Calculated properties

Compound, Symmetry, Case, Functional, Remark, Result
tetragonal TiAlC2, "P4/mmm, No. 123", lattice parameters set to HfAlC2 values, HSE06, -, density of states within about 0.2 eV of the Fermi level 0.407 states/eV per atom; mean Fermi velocity 5.709 10⁵ m/s
tetragonal FeCo2PtN, "P4/mmm, No. 123", -, PBEsol+SOC, -, "density of states within about 0.2 eV of the Fermi level 0.869 states/eV per atom; largest spin moment on one atom 2.656 μB; largest orbital moment on one atom, in size 0.131 μB"
hexagonal Hf4ZnC2P, "P-6m2, No. 187", -, PBEsol, -, density of states within about 0.2 eV of the Fermi level 0.527 states/eV per atom; shear modulus (Hill average) 80.81 GPa; Young's modulus (Hill average) 205.6 GPa; elastic constant C11 284.7 GPa; elastic constant C12 91.19 GPa; elastic constant C13 92.26 GPa
tetragonal Ta3Nb4, "I4/mmm, No. 139", -, optB86b-vdW, -, density of states within about 0.2 eV of the Fermi level 1.521 states/eV per atom
hexagonal BaPd2Cu3, "P6/mmm, No. 191", lattice parameters set to BaNi2Cu3 values, LDA, -, density of states within about 0.2 eV of the Fermi level 0.271 states/eV per atom
hexagonal CuZn2Al6, "P-62m, No. 189", -, PBEsol, -, density of states within about 0.2 eV of the Fermi level 0.271 states/eV per atom
CrB-type CaSi, -, -, PBEsol, -, density of states within about 0.2 eV of the Fermi level 0.479 states/eV per atom; mean Fermi velocity 3.721 10⁵ m/s; shear modulus (Hill average) 40.97 GPa; Young's modulus (Hill average) 99.09 GPa; Poisson's ratio (Hill average) 0.209; longitudinal speed of sound in a polycrystal 6.741 km/s
orthorhombic Ca2Pt2Sn, "Immm, No. 71", -, TPSS, -, density of states within about 0.2 eV of the Fermi level 0.508 states/eV per atom
tetragonal ScRhPt2, "P4/mmm, No. 123", -, r2SCAN, -, "density of states within about 0.2 eV of the Fermi level 0.795 states/eV per atom; mean Fermi velocity 4.428 10⁵ m/s; Drude plasma energy (mean over directions) 5.839 eV; Drude plasma energy (in the basal plane) 5.866 eV; Drude plasma energy (along c) 5.784 eV; resistivity times mean free path, ρλ (mean over directions) 7.767 10⁻¹⁶ Ω m²"
orthorhombic Mn3Mo, "Immm, No. 71", -, TM, -, density of states within about 0.2 eV of the Fermi level 1.040 states/eV per atom; mean Fermi velocity 2.897 10⁵ m/s; spin polarisation near the Fermi level 40.03 %; largest spin moment on one atom 1.772 μB
tetragonal Sc3RhNi2, "P4/mmm, No. 123", -, vdW-DF2, -, density of states within about 0.2 eV of the Fermi level 0.671 states/eV per atom; shear modulus (Hill average) 40.87 GPa; Young's modulus (Hill average) 108.6 GPa; elastic constant C11 163.4 GPa; elastic constant C12 74.89 GPa; elastic constant C13 79.11 GPa
monoclinic In2Sn, "C2/m, No. 12", -, r2SCAN, doubtful, density of states within about 0.2 eV of the Fermi level 0.444 states/eV per atom
Cu3Al, I4/mmm, -, LDA, -, density of states within about 0.2 eV of the Fermi level 0.305 states/eV per atom; mean Fermi velocity 9.599 10⁵ m/s; energy relative to the Fm-3m structure -21.58 meV/atom
hexagonal BaRh2Ga3, "P6/mmm, No. 191", -, LDA, -, density of states within about 0.2 eV of the Fermi level 0.720 states/eV per atom
rhombohedral Ba2PdLi, "R3m, No. 160", lattice parameters set to Ba2NiLi values, MVS, -, density of states within about 0.2 eV of the Fermi level 0.959 states/eV per atom; mean Fermi velocity 2.778 10⁵ m/s
hexagonal LaAuAl, "P-62m, No. 189", lattice parameters set to LaNiAl values, r2SCAN, doubtful, density of states within about 0.2 eV of the Fermi level 0.317 states/eV per atom